First-principles data

When electrons in Ir2Se3 in R-3c is calculated with r2SCAN+SOC (remark: The undoped crystal's own electrons and holes change the coefficient by 10 μV/K or more up to 10¹⁸ per cm³ at 600 K and up to 10²⁰ at 900 K, and the second set's often at heavier doping and lower temperature too. Those values, of which some even have their sign reversed, hang on the gap, and on giving electrons and holes the same relaxation time. r2SCAN usually makes a gap too narrow. HSE06 gives these bands a gap of 1.07 eV), the 600 K Seebeck coefficient when doped to 1e+18 carriers per cubic centimeter is -317 μV/K, the 600 K Seebeck coefficient when doped to 1e+19 carriers per cubic centimeter is -514 μV/K, the 600 K Seebeck coefficient when doped to 1e+20 carriers per cubic centimeter is -328 μV/K and the 600 K Seebeck coefficient when doped to 1e+21 carriers per cubic centimeter is -160 μV/K.
When SnGe3Se4 in Pm is calculated with r2SCAN and r2SCAN+rVV10 (remark: signs depend on the cell's orientation), the 42 component of the linear electro-optic tensor r is 0.21 pm/V, the 31 component of the linear electro-optic tensor r is -0.12 pm/V, the 23 component of the linear electro-optic tensor r is 0.04 pm/V and the 21 component of the linear electro-optic tensor r is -0.01 pm/V.
We ran HSE06+SOC on chalcopyrite MgSiAs2 in I-42d and found that its S (undoped, τ ∝ 1/DOS, 900 K) is -684 μV/K.
We ran r²SCAN on BaSrSi2 in Amm2 and found that its room-temperature resistivity is 51.0 μΩ cm.
When Li2CuO2 in C2/m is calculated with r²SCAN (remark: without LO-TO splitting), the highest-frequency Γ mode without LO–TO splitting is 591 cm^-1.
We ran r²SCAN on La2Cu2O2TeS in P4mm and found that its electron–LO-phonon coupling constant αe is 1.51, its stabilisation energy of the electron polaron is 54 meV, its effective mass of the electron polaron is 0.82 m_e, its Fröhlich coupling constant α for holes is 1.73, its polaron binding energy Ep (holes) is 62 meV and its polaron-renormalised hole mass is 1.0 m_e.
We ran r2SCAN+U on Mn3OF5 in C2/m (at 600 kelvin) and found that its phononic part of the thermal conductivity for heat flow along the crystallographic a axis is 2.8 W/m·K, its lattice thermal conductivity along [010] is 2.3 W/m·K and its κL along c is 2.4 W/m·K.
We ran r2SCAN+SOC on electrons in rutile PtO2 (remark: The undoped crystal's own electrons and holes change the coefficient by 10 μV/K or more up to 10²¹ per cm³ at 300 K, up to 10²¹ at 600 K and up to 10²¹ at 900 K, and the second set's often at heavier doping and lower temperature too. Those values hang on the overlap, and on giving electrons and holes the same relaxation time. r2SCAN can close a real gap. HSE06 gives these bands a gap of 0.74 eV) and found that its 900 K Seebeck coefficient when doped to 1e+18 carriers per cubic centimeter is -56 μV/K, its 900 K Seebeck coefficient when doped to 1e+19 carriers per cubic centimeter is -56 μV/K, its 900 K Seebeck coefficient when doped to 1e+20 carriers per cubic centimeter is -59 μV/K and its 900 K Seebeck coefficient when doped to 1e+21 carriers per cubic centimeter is -77 μV/K.
We ran r2SCAN+rVV10 on Rb2Se3 in Cmc21 (at 300 kelvin) and found that its lattice thermal conductivity along the a axis within a single 100 nm grain is 0.67 W/m·K, its κL along b in a single 100 nm grain is 0.58 W/m·K and its intragrain lattice thermal conductivity along c for a grain size of 100 nm is 0.52 W/m·K.
We ran r²SCAN on Ta3W in Immm (remark: without LO-TO splitting) and found that its highest-frequency Γ mode without LO–TO splitting is 183 cm^-1.
When Bi2AsS2 in C2/m (at 600 kelvin) is calculated with r2SCAN+rVV10, the 50% thermal conductivity accumulation frequency is 31 cm^-1 and the 90% thermal conductivity accumulation frequency is 75 cm^-1.
When chalcopyrite NaPN2 in I-42d (at 300 kelvin) is calculated with r²SCAN, the lattice thermal conductivity along the a axis within a single 100 nm grain is 11 W/m·K, the κL along b in a single 100 nm grain is 11 W/m·K and the intragrain lattice thermal conductivity along c for a grain size of 100 nm is 8.3 W/m·K.
When Ba3Nb2MoO9 in P-3m1 (at 600 K) is calculated with r2SCAN+U (remark: metallic, and in good metals electrons carry most of the heat; the lattice part leaves out scattering by electrons, so may be too high), the phononic part of the thermal conductivity for heat flow along the crystallographic a axis is 4.1 W/m·K, the lattice thermal conductivity along [010] is 4.1 W/m·K and the κL along c is 4.2 W/m·K.
We ran r²SCAN on WMoO6 in Amm2 and found that its wavenumber of the most intense infrared band is 121 cm^-1, its intensity of the strongest IR band is 5362 km/mol, its total IR intensity is 18390 km/mol and its highest LO frequency of the IR-active modes is 998 cm^-1.
When Ag2SnTe3 in Cmc21 is calculated with HSE06+SOC, the S (undoped, τ ∝ 1/DOS, 300 K) is -639 μV/K, the S (undoped, τ ∝ 1/DOS, 600 K) is -321 μV/K and the S (undoped, τ ∝ 1/DOS, 900 K) is -226 μV/K.
When GaO in Imm2 (at 300 K) is calculated with r²SCAN, the wavenumber below which modes carry 50% of the heat in a polycrystal with 100 nm grains is 103 cm^-1 and the wavenumber below which modes carry 90% of the heat in a polycrystal with 100 nm grains is 199 cm^-1.